First-principles data

(100) surface of HfF4 with one extra HfF4 unit, reaction Hf(acac)2* + F* + Sn(acac)2(g) → Hf(acac)3* + SnF(acac)(g) at the added Hf atom (originally bonded to 6 F), in-plane supercell area: 1.52 nm2 by HSE06-D3(BJ)//r2SCAN+rVV10 (remark: not checked against measurements; a state may be metastable; crowded by its periodic images) → ΔE_uptake of the ligand -0.53 eV
the aqueous equilibrium [AuCl(H2O)3]²⁺ + Cl⁻ ⇌ [AuCl2(H2O)2]⁺ + H2O by ωB97M-V/SMD//B3LYP-D4 with 12 explicit outer waters (remark: this method missed its lab check; the method's mean absolute error on like measurements is 1.8 log units) → log10 of the stability constant at 25 °C 7.8, ΔG° of reaction at 25 °C -44.5 kJ mol⁻¹
amorphous In-Ga-Zn oxide (In:Ga:Zn = 2:3:1), O atom (bonded to 1 In, 1 Ga and 1 Zn; 3.07 Å from the defect) at interstitial H (charge -1; as H on metal; nearest metals Zn at 1.6 Å, Ga at 2.6 Å, Ga at 2.7 Å, Ga at 3.1 Å and Ga at 3.1 Å) by r²SCAN (remark: not checked against measurements; a learned potential made the glass; usually not the lowest form at this charge; without the cell's charged background, about 0.2 eV higher per unit of positive charge; with the core hole its sign may differ) → initial-state chemical shift of the O 1s binding energy from its mean in the defect-free film -1.09 eV, defect-induced initial-state shift in the O 1s binding energy of the same atom -0.06 eV
WC (P-6m2), Ni-on-C substitution by r²SCAN → net Bader charge of nickel -0.53 e, Ni site moment, m(Ni) 0.0 μ_B, relaxation volume 8.3 Å3, minimum Ni-W distance 2.31 Å, minimum Ni-C distance 2.84 Å
gaseous ZnEt(NMe2)⁺, doublet, cation of: (dimethylamido)(ethyl)zinc by ωB97X-D3(BJ) (remark: a structure keeps a stray imaginary mode) → r(Zn-C) (center to ligand) 1.928 Å, r(Zn-N) 1.960 Å, carbon–zinc–nitrogen angle 180 degrees
surface of dried amorphous SiO2, with exposed Si atoms under strain and 1.4 free OH per square nanometre, Cl atom (in Cl3Zr; bonded to Zr; one of 3 alike) of reacted ZrCl4 (split into Cl3Zr (on O) and Cl (on Si)), surface coverage 0.69 nm⁻² by r2SCAN on r2SCAN+rVV10 geometries (remark: one small patch, and a learned potential made the glass; the surface is metastable, as it has a lower form; other products may be lower) → initial-state Bader charge of Cl (no core hole) -0.61 e, atoms-in-molecules (AIM) charge on Cl with the core vacancy present and its charge counted 0.10 e, increase in the adsorbate's Bader electron population with the core hole (an overestimate of the charge transfer) 0.13
pair of neutral Ar and Nb atoms in vacuum, lowest electronic state found, relative to the separated-atom limit by scalar-relativistic CCSD(T) (remark: not checked against measurements) → interaction energy at a separation of 2.4 Å 0.296 eV, interaction energy at a separation of 2.6 Å 0.074 eV, interaction energy at a separation of 2.8 Å 0.003 eV
Al3Nb (I4/mmm), Cl interstitial defect, Strukturbericht D0_22 by PBEsol + defect scattering theory (remark: not checked against measurements; only the initial slope, as a whole at.% may add far less; may not be converged with the cell's size; another form has nearly the same energy) → Δρ0,avg/c in the dilute limit 44.1 μΩ cm per at.%
Si, B-vacancy complex, charge 0, spin 1/2, about Cs symmetry, nucleus: Si with 3 Si at 2.37 to 2.47 Å, 3.7 Å from the atom with the most spin, mean of 2 alike by HSE06 (remark: the isotropic part lacks core polarization) → isotropic HFCC of ²⁹Si -46.1 MHz, axial component b of the ²⁹Si hyperfine tensor (A∥ = a + 2b) -3.00 MHz
bare TiN(100), C atom (bonded to H, 2 C and Hf; one of 5 alike) of intact adsorbed HfCp(NMe2)3, coverage 0.86 per nm² by PBEsol ΔSCF on r2SCAN+rVV10 geometries (remark: not checked against measurements; the hole is probably overscreened in this small cell; a charge-transfer final state, so the main line may lie higher) → core-level C 1s binding-energy shift (relative to C bonded to H, 2 C and Hf in gaseous HfCp(NMe2)3, after adding the adsorbate-free surface's work function) -1.56 eV
gas-phase reaction Al(CH3CH(CH3)O)(CH3)2 + cyclo[OSiH2OSiH2OSiH2] → Al(OSiH2OSiH2OSiH2CH3)(CH3CH(CH3)O)(CH3), second reactant: a molecular model of a siloxane ring of three Si; surface modeled: silica by ωB97X-D3(BJ) → S(TS) − S(separated reactants) at 298 K and 1 bar on the singlet spin surface -211.9 J/(mol K), zero-point energy correction to the activation enthalpy from separated reactants (singlet pathway) 8.2 kJ mol⁻¹
amorphous InGaZnO4, In atom (neighbours O at 2.10, 2.11, 2.12, 2.15 and 2.21 Å; nearest metal Ga at 3.00 Å; 2.42 Å from the defect) at an O vacancy (charge +1; the missing O was bonded to 2 In and 2 Zn; nearest metals In at 2.1 Å, Zn at 2.4 Å, In at 2.4 Å, Zn at 2.8 Å and Zn at 3.8 Å) by HSE06 on r2SCAN geometries (remark: a learned potential made the glass; it may ionize in a larger cell; this form is never the stable one in HSE06) → s-orbital spin population in the atom's PAW sphere 0.007 electrons, on-site p spin magnetisation within the PAW radius 0.003 electrons, d-projected spin population within the atomic PAW sphere 0.002 electrons
gaseous HfI3⁻, singlet, anion of: hafnium triiodide by PBE0-D3(BJ)//ωB97X-D3(BJ) (remark: a ground state's spin is unsure) → Eel(S = 1) − Eel(S = 0) 0.00 eV
single Pd adatom on the W(211) surface by transition-state theory on PBEsol (remark: the same calculation in r2SCAN+rVV10 missed its lab check on barriers; the search for paths was incomplete) → adatom hop rate per path along the second-easiest diffusion direction at 25 °C 9.1e-08 s⁻¹, adatom hop rate per path along the second-easiest diffusion direction at 100 °C 0.00065 s⁻¹, adatom hop rate per path along the second-easiest diffusion direction at 250 °C 16 s⁻¹, adatom hop rate per path along the second-easiest diffusion direction at 400 °C 4400 s⁻¹
gaseous RuH2(CO), name: carbonyldihydridoruthenium by binary-encounter-Bethe (BEB) theory on Hartree-Fock orbitals with an ωB97M-V threshold (remark: not checked against measurements; Hartree-Fock's electronic state may differ from DFT's) → total ionisation cross section σ_ion for 10 eV electrons 0.176 Å², total ionisation cross section σ_ion for 12 eV electrons 0.626 Å², total ionisation cross section σ_ion for 15 eV electrons 1.93 Å², total ionisation cross section σ_ion for 20 eV electrons 3.93 Å², total ionisation cross section σ_ion for 30 eV electrons 6.78 Å², total ionisation cross section σ_ion for 50 eV electrons 9.00 Å²
BPSG with an atomic ratio B:P:Si = 3:2:14 (modeled as Si28B6P4O75), reaction P=O + H2O → P(OH)-OH of one molecule with one P=O bond, at one typical double bond, 1.45 Å long, between O bonded to 1 P in all and the attacked P, whose O ligands lie at 1.45, 1.56, 1.57 and 1.61 Å by PBE0-D3(BJ) on r2SCAN+rVV10 geometries (remark: not checked against measurements; the glass is a bond-switching model) → pre-reactive complex energy relative to the separated reactants (free molecule and empty glass) -0.59 eV
Cu (Fm-3m), interstitial nitrogen atom paired with a substitutional phosphorus atom on the copper site, supercell of 108 sites, pair distance 4.02 Å, 1 shared host neighbour, N with 6 neighbouring Cu by r²SCAN (remark: not checked against measurements; may not be converged with the k-mesh) → binding energy Eb (positive values indicate an attractive interaction) -0.022 eV
gaseous YCl2Br, name: bromodichloroyttrium by ωB97M-V without VV10//ωB97X-D3(BJ) (remark: not checked against measurements) → α_iso (static, electronic) 12.9 Å3
Rh (Fm-3m), migration of a substitutional Ru impurity atom into a neighboring V_Rh, hop length 2.69 Å, hop vector (0, 0.5, 0.5) in units of the lattice vectors a, b, c by PBEsol (remark: not checked against measurements; not relaxed in its magnetic state) → migration barrier 2.38 eV
inner-sphere complex formation in water ([Ce(H2O)8]³⁺ + F⁻ ⇌ [CeF(H2O)7]²⁺ + H2O) by PBE0-D3(BJ)/SMD//B3LYP-D4 with 12 explicit outer waters (remark: the same calculation in ωB97M-V/SMD missed its lab check; the method's mean absolute error on like measurements is 2.2 log units; a structure keeps a stray imaginary mode) → log10 of the stability constant at 25 °C 3.0
substrate-free HfO2 film 5 cation layers thick, cut parallel to the (111) plane of the monoclinic P21/c crystal, 2 substitutional (NH)_O per 49 Å² of each surface by one-shot HSE06 on r2SCAN+rVV10 orbitals and geometries (remark: not checked against measurements; sensitive to the arrangement of H; the k-mesh can miss a band edge) → IP (average of both sides) 6.74 eV, E_vac − E_CBM averaged over both faces 1.26 eV, calculated electronic band gap (counting any surface states) 5.5 eV
β-Si3N4(0001), surface coverage 6.0 NH2 nm⁻² and 6.0 NH nm⁻², reaction N-H* + AlMe2(OiPr) → N-AlMe(OiPr)* + CH4 (first ligand exchange), 1.50 nm² simulation cell by ωB97M-V//r2SCAN+rVV10 with a CCSD(T) cluster correction (remark: r2SCAN+rVV10 missed its lab check on barriers) → activation energy from the adsorbed state 1.58 eV, transition-state energy relative to the separated reactants -0.26 eV, Eb,rev referenced to the adsorbed products 1.46 eV
wurtzite GaN (P63mc), Na on Ga's site, in its lowest form at each charge by DD-r2SCAN (remark: not checked against measurements) → min eig(Pij), elastic dipole tensor, q = -2, EF − E_VBM = 0 (positive for expansion) 9.9 eV, middle eigenvalue of the elastic dipole tensor, charge state -2, EF at the valence band maximum (positive for lattice expansion) 9.9 eV, highest principal component of the elastic dipole tensor, P_max (charge state -2, Fermi level at the valence band maximum, positive for expansion of the host) 12.9 eV
pair of neutral Nb and In atoms in vacuum, lowest electronic state found, relative to the separated-atom limit by scalar-relativistic CCSD(T) (remark: not checked against measurements) → interaction energy at a separation of 1.5 Å 30.68 eV, interaction energy at a separation of 1.6 Å 20.64 eV, interaction energy at a separation of 2 Å 3.176 eV, interaction energy at a separation of 2.2 Å 0.192 eV, interaction energy at a separation of 2.4 Å -1.148 eV